DFT results

| crystal | space group | case | method | remark | result |
|---|---|---|---|---|---|
| rutile titanium(IV) oxide | P42/mnm | W_Ti, net spin 0 μB at charge +2 and 1 μB at charge +1 | DD-r2SCAN | depends on the cell's size; the host also self-traps holes; such values missed their lab check | vertical emission energy if radiative (hole capture at charge +1) 2.03 eV |
| monoclinic zirconium oxide | P21/c | Nb_Zr, net spin 0 μB at charge +1 and 1 μB at charge 0 | HSE06 | the host also self-traps holes; such energies were too low in their lab check | vertical emission energy if radiative (hole capture at charge 0) 2.92 eV; vertical photoionization energy (hole release from charge +1) 4.73 eV |
| diamond cubic Si | Fd-3m | interstitial F next to interstitial O, net spin 1 μB at charge 0 and 0 μB at charge -1, in a metastable form at charge 0 | DD-r2SCAN | one charge is never the lowest (negative U); such values missed their lab check | vertical emission energy if radiative (electron capture at charge 0) 0.41 eV; vertical photoionization energy (hole release from charge 0) 0.74 eV |
| hafnium zirconate | Pc | Rh_Hf, net spin 1 μB at charge -4 and 0 μB at charge -5, in a metastable form at charge -5 | HISS | it has rearranged away from the named sites; one charge is never the lowest (negative U); the host also self-traps holes; such values missed their lab check | vertical emission energy if radiative (hole capture at charge -5) 4.82 eV |
| wurtzite beryllium monoxide | - | Li_Be, net spin 1 μB at charge 0 and 0 μB at charge -1 | DD-r2SCAN | such values missed their lab check | vertical emission energy if radiative (electron capture at charge 0) 7.92 eV; vertical photoionization energy (electron release from charge -1) 11.14 eV; vertical emission energy if radiative (hole capture at charge -1) 0.58 eV; vertical photoionization energy (hole release from charge 0) 3.79 eV |
| monoclinic hafnium dioxide | - | Cu_i–Sc_Hf complex, net spin 1 μB at charge +1 and 0 μB at charge 0 | HISS | the host also self-traps holes; such values missed their lab check | vertical emission energy if radiative (hole capture at charge 0) 1.59 eV; vertical photoionization energy (hole release from charge +1) 4.91 eV |
| A-lanthanum(III) oxide | - | O_i, net spin 1 μB at charge -1 and 0 μB at charge -2 | HSE06 | one charge is never the lowest (negative U); such energies were too low in their lab check | vertical emission energy if radiative (electron capture at charge -1) 2.30 eV; vertical photoionization energy (electron release from charge -2) 4.83 eV |
| B1 magnesium monoxide | - | V_Mg, net spin 4 μB at charge +2 and 3 μB at charge +1 | DD-r2SCAN | the spin is unsure; such values missed their lab check | vertical emission energy if radiative (electron capture at charge +2) 6.14 eV; vertical photoionization energy (hole release from charge +2) 2.48 eV |
| β-gallia | - | As_Ga, on the Ga site with 6 O neighbours at a mean 2.00 Å, net spin 1 μB at charge +1 and 0 μB at charge 0, in a metastable form at charge +1 | DD-r2SCAN | one charge is never the lowest (negative U); such values missed their lab check | vertical emission energy if radiative (electron capture at charge +1) 0.79 eV; vertical photoionization energy (electron release from charge 0) 3.59 eV |
| w-aluminium nitride | - | V_N–Si_Al complex, net spin 1 μB at charge +1 and 0 μB at charge 0 | HISS | such values missed their lab check | vertical emission energy if radiative (electron capture at charge +1) 1.48 eV; vertical photoionization energy (electron release from charge 0) 3.15 eV; vertical emission energy if radiative (hole capture at charge 0) 3.47 eV; vertical photoionization energy (hole release from charge +1) 5.14 eV |
| 4H-SiC | P63mc | B on C's site next to Mg on Si's site, on the hexagonal site of Si and the quasi-cubic site of C, net spin 1 μB at charge 0 and 0 μB at charge -1 | HISS | one charge is never the lowest (negative U); such values missed their lab check | vertical emission energy if radiative (electron capture at charge 0) 2.33 eV; vertical photoionization energy (electron release from charge -1) 3.22 eV; vertical emission energy if radiative (hole capture at charge -1) 0.46 eV; vertical photoionization energy (hole release from charge 0) 1.35 eV |
| beta-trisilicon tetranitride | - | Ti_Si–C_Si complex, net spin 0 μB at charge -2 and 1 μB at charge -3, in a metastable form at charge -2 | r2SCAN | it has rearranged away from the named sites; such energies were too low in their lab check | vertical emission energy if radiative (electron capture at charge -2) 0.18 eV; vertical photoionization energy (electron release from charge -3) 1.47 eV; vertical emission energy if radiative (hole capture at charge -3) 3.52 eV; vertical photoionization energy (hole release from charge -2) 4.81 eV |
| rhombohedral perovskite lanthanum aluminum oxide | - | Cr_Al, net spin 1 μB at charge +2 and 2 μB at charge +1 | r2SCAN | such energies were too low in their lab check | vertical emission energy if radiative (electron capture at charge +2) 3.35 eV; vertical photoionization energy (hole release from charge +2) 1.04 eV |
| zinc-blende GaAs | F-43m | Ag on Ga's site, net spin 1 μB at charge -1 and 0 μB at charge -2 | HSE06 | such energies were too low in their lab check | vertical emission energy if radiative (electron capture at charge -1) 0.66 eV; vertical photoionization energy (electron release from charge -2) 0.88 eV; vertical emission energy if radiative (hole capture at charge -2) 0.47 eV; vertical photoionization energy (hole release from charge -1) 0.69 eV |
| zinc-blende gallium monophosphide | F-43m | P_i, net spin 0 μB at charge +1 and 1 μB at charge 0, in a metastable form at charge +1 | HSE06 | such energies were too low in their lab check | vertical emission energy if radiative (electron capture at charge +1) 1.55 eV; vertical photoionization energy (electron release from charge 0) 2.06 eV; vertical emission energy if radiative (hole capture at charge 0) 0.20 eV; vertical photoionization energy (hole release from charge +1) 0.71 eV |
| α-quartz SiO2 | P3221 | Ge on Si's site next to Sn on Si's site, net spin 0 μB at charge 0 and 1 μB at charge -1 | HSE06 | the same atoms are lower as another defect; such energies were too low in their lab check | vertical emission energy if radiative (electron capture at charge 0) 0.24 eV; vertical photoionization energy (electron release from charge -1) 3.78 eV; vertical emission energy if radiative (hole capture at charge -1) 4.04 eV; vertical photoionization energy (hole release from charge 0) 7.59 eV |
| corundum (aluminium oxide) | - | Li_Al, net spin 1 μB at charge -1 and 0 μB at charge -2 | HSE06 | such energies were too low in their lab check | vertical emission energy if radiative (electron capture at charge -1) 5.14 eV; vertical photoionization energy (electron release from charge -2) 7.67 eV; vertical emission energy if radiative (hole capture at charge -2) 0.45 eV; vertical photoionization energy (hole release from charge -1) 2.98 eV |
| hafnium(IV) silicate | I41/amd | Si_Hf, net spin 1 μB at charge -1 and 0 μB at charge -2 | DD-r2SCAN | such values missed their lab check | vertical emission energy if radiative (electron capture at charge -1) 0.59 eV; vertical photoionization energy (electron release from charge -2) 3.82 eV; vertical emission energy if radiative (hole capture at charge -2) 4.76 eV; vertical photoionization energy (hole release from charge -1) 8.00 eV |
| rutile GeO2 | P42/mnm | Nb on Ge's site, net spin 0 μB at charge +1 and 1 μB at charge 0 | DD-r2SCAN | such values missed their lab check | vertical emission energy if radiative (electron capture at charge +1) 0.76 eV; vertical photoionization energy (electron release from charge 0) 2.49 eV; vertical emission energy if radiative (hole capture at charge 0) 2.51 eV; vertical photoionization energy (hole release from charge +1) 4.24 eV |
| fluorite calcium difluoride | - | F_i, net spin 1 μB at charge 0 and 0 μB at charge -1 | r2SCAN | such energies were too low in their lab check | vertical emission energy if radiative (electron capture at charge 0) 4.71 eV; vertical photoionization energy (hole release from charge 0) 3.32 eV |
| carbon | Fd-3m | V_C–Mg_C complex, net spin 3 μB at charge -1 and 2 μB at charge -2 | DD-r2SCAN | the spin is unsure; such values missed their lab check | vertical emission energy if radiative (electron capture at charge -1) 2.21 eV; vertical photoionization energy (electron release from charge -2) 2.45 eV; vertical emission energy if radiative (hole capture at charge -2) 3.14 eV; vertical photoionization energy (hole release from charge -1) 3.38 eV |
| indium gallium zinc oxide | P2/m | V_Ga–Hf_In complex, with its cations ordered, on the In site with 6 O neighbours at a mean 2.19 Å, net spin 1 μB at charge -1 and 0 μB at charge -2 | DD-r2SCAN | such values missed their lab check | vertical emission energy if radiative (electron capture at charge -1) 0.58 eV; vertical photoionization energy (electron release from charge -2) 3.17 eV; vertical emission energy if radiative (hole capture at charge -2) 0.91 eV; vertical photoionization energy (hole release from charge -1) 3.50 eV |
| tetragonal strontium titanium oxide | I4/mcm | Hg_Ti, net spin 1 μB at charge -1 and 0 μB at charge -2 | HISS | one charge is never the lowest (negative U); depends on the cell's size; may include a distortion of the host itself; such values missed their lab check | vertical emission energy if radiative (electron capture at charge -1) 1.49 eV; vertical photoionization energy (electron release from charge -2) 3.85 eV; vertical emission energy if radiative (hole capture at charge -2) 0.21 eV; vertical photoionization energy (hole release from charge -1) 2.56 eV |
| zinc-blende aluminium arsenide | - | V_As, net spin 0 μB at charge +1 and 1 μB at charge 0 | DD-r2SCAN | one charge is never the lowest (negative U); such values missed their lab check | vertical emission energy if radiative (electron capture at charge +1) 0.39 eV; vertical photoionization energy (electron release from charge 0) 1.47 eV; vertical emission energy if radiative (hole capture at charge 0) 0.88 eV; vertical photoionization energy (hole release from charge +1) 1.95 eV |